At the DFT (r2SCAN) level, Eu3MnAlS7 (space group No. 173) shows a resistivity–mean free path product along the worst axis of 141 ×10⁻¹⁶ Ω m² and a spin polarization of the current of 100 %. At the DFT (r2SCAN) level, ZnScInO4 (space group No. 74) shows a G-modulus of 69.1 GPa, a modulus of elasticity in tension of 181 GPa, a Poisson's coefficient ν of 0.31, a ρ of 5.58 g cm⁻³, a hydrostatic bulk modulus of 160 GPa and a Ranganathan–Ostoja-Starzewski anisotropy index of 0.22. According to r2SCAN+rVV10, Ba6PdPt2 (space group No. 162) has a real part of the dielectric function at 633 nm of -1.8 and an imaginary relative permittivity (2nk) at 633 nm of 8.3. According to r2SCAN+rVV10, CsBa2YCl8 (space group P2/m) has a VBM-referenced center of mass of the occupied Cl 3p partial DOS of -1.49 eV.